* Cd2Se3Zn (Imm2, no. 44): r2SCAN meta-GGA Fröhlich αe 0.387, large-polaron binding energy Ep (electrons) 10.3 meV, large-polaron mass m_pol (electrons) 0.109 m_e, hole Fröhlich coupling constant α 0.87, hole Fröhlich polaron binding energy E_pol 23.2 meV, average energy of the polar LO modes 26 meV
* BaInSn (P63/mmc, no. 194): r2SCAN meta-GGA shear modulus G 22 GPa, Young's modulus 54 GPa
* Al3N5Sr3 (P-1, no. 2): r2SCAN meta-GGA electronic part of the relative permittivity (εel) 4.89, min. optical phonon freq. (Γ point) 72 1/cm, ω_max(Γ) with LO–TO splitting 818 1/cm, mean wavenumber of the polar vibrational modes 133 1/cm
* Ag2CrO2 (P-3m1): r2SCAN meta-GGA enthalpy of formation -1.33 eV per atom
* La3ScO6 (R-3): fully quasi-harmonic phonons in HSE06 (with r²SCAN's k-mesh correction) average linear thermal expansion coefficient at 300 K (HSE06, full QHA) 8.1 ×10⁻⁶ K⁻¹
* Au5Mn2Pd5(311) slab (C2/m, no. 12): r2SCAN meta-GGA E_surf 1.25 J m-2
* calcium-ferrite-type CaGa2O4 (Pnma): r²SCAN0 enthalpy of formation -2.49 eV per atom
* Ba2Ir3O8 (C2/m): r2SCAN meta-GGA atomic volume 15.1 Å3/atom